First-principles data

compound, symmetry, case, theory, remark, result, measured
monoclinic ZrHf2STeSe4, "Cm, No. 8", -, r²SCAN+rVV10, doubtful: it includes the strain energy of another functional's geometry, enthalpy of mixing ΔH_mix from the Cm end members Hf2ZrSSe5 and Hf2ZrSTe5 1.113 meV per atom, -
monoclinic In4TeSeS2, "Cm, No. 8", "ultrathin sheet, 2-layer stack", HSE06@PBE, -, calculated band gap Eg 1.7 eV, -
orthorhombic W3Si2Ge4, "Fmm2, No. 42", -, DFT-PBE, -, density of states N(E) averaged over approximately EF ± 0.4 eV 0.232 states/eV per atom; enthalpy of mixing ΔH_mix from the I4/mmm end members WSi2 and WGe2 23.78 meV per atom, -
cubic cadmium oxide, "Fm-3m, No. 225", "(001) face, 9.4 Å thick film", r²SCAN+D3(BJ), doubtful: it includes the strain energy of another functional's geometry, γ_surf 1.0 J m⁻², "CdO (Fm-3m): mean surface energy = 0.5 J/m² (rough surface enthalpy from heat of dissolution of powder, heat of solution calorimetry)"
L10 AuAg, P4/mmm, "(110) surface, 6.2 Å film", DFT-PBE, -, work function 4.6 eV, -
orthorhombic TiZr2N3, "Immm, No. 71", -, DFT (LDA), doubtful: it includes the strain energy of another functional's geometry, heat of formation -2.1 eV per atom, -
hexagonal InTaSe2, "P-6m2, No. 187", "gallium replacing indium, 11.1% Ga-doped", DFT-r2SCAN, -, unit-cell edge length a 3.436 Å; unit cell dimension c 9.317 Å; average bond length at the dopant site (8 nearest neighbors) 3.286 Å; relative change in volume per atom -0.434 %, -
monoclinic NiCoGeSi, "P21, No. 4", "(100) face, 13.7 Å thick film", DFT-PBE, -, work function 4.6 eV, -
rhombohedral AuNi, "R-3m, No. 166", -, DFT-PBE, -, heat of formation 0.2 eV per atom, -
monoclinic AlGa3InSb5, "Cm, No. 8", "tellurium replacing antimony (next to 1 Ga and 3 In), 1 of 15 replaced", DFT-PBE, doubtful, substitution energy -0.2 eV, -
rhombohedral HgGeSb2, "R3m, No. 160", "silicon replacing antimony (next to 3 Ge and 1 Hg), 12.5% Si-doped", DFT-PBEsol, "doubtful: the k-mesh, or the interpolation on it, may be too coarse", density of states N(E) averaged over approximately EF ± 0.4 eV 0.317 states/eV per atom, -
orthorhombic strontium titanate, "Amm2, No. 38", "neutral titanium-site vacancy, vs. pure elements, 30 atoms/cell", SevenNet-0 (machine-learned potential), -, formation energy 14.3 eV, -
orthorhombic Co2MoTiSi2, "Pmn21, No. 31", -, SevenNet-0 (machine-learned potential), -, V/N 13 Å³ per atom, -
rhombohedral magnesium tin nitride, "R3m, No. 160", "(11-20) face, 5.1 Å thick film", PBE+D3(BJ), -, electron affinity (EA) 4.7 eV, -
hexagonal indium bismuthide, "P63/mmc, No. 194", "(11-20) face, 8.7 Å thick film", DFT-r2SCAN, -, density of states N(E) averaged over approximately EF ± 0.4 eV 0.629 states/eV per atom, -
zircon-type lutetium phosphate, "I41/amd, No. 141", "neutral lutetium-site vacancy, vs. pure elements, 36 atoms/cell", MACE-MPA-0 (machine-learned potential), -, formation energy 15.5 eV, -
B31 manganese phosphide, -, "(001) face, 11.7 Å thick film", rVV10, -, net spin moment 0.8 μ_B/atom, -
monoclinic BiPb, "P21/m, No. 11", "(010) face, 17.9 Å thick film", DFT-PBEsol, -, γ_surf 0.4 J m⁻², -
rhombohedral sodium bifluoride, "R-3m, No. 166", "calcium replacing sodium, 1 of 8 replaced", optB86b-vdW, doubtful: it includes the strain energy of another functional's geometry, substitution energy 0.5 eV, -
trigonal lutetium fluoride, "P-3m1, No. 164", "(11-20) face, 7.7 Å thick film", DFT-PBEsol, -, electron affinity (EA) 2.1 eV, -
rhombohedral Mn2SSe, "R-3m, No. 166", "iodine replacing selenium, 1 of 7 replaced", PET-OMat-S (machine-learned potential), -, substitution energy 1.0 eV, -
orthorhombic MoV3Ti4N4, "Pmm2, No. 25", "sulfur replacing nitrogen (site 2 of 4), 25% S-doped", LAK, -, density of states N(E) averaged over approximately EF ± 0.4 eV 0.709 states/eV per atom, -
KO3Br, R3m, "(11-20) surface, 15.1 Å film", DFT-HSE06, -, calculated band gap Eg 5.6 eV, -
chalcopyrite CuAlSe2, I-42d, "(110) surface, 3.9 Å film", DFT-PBEsol, -, γ_surf 0.4 J m⁻², -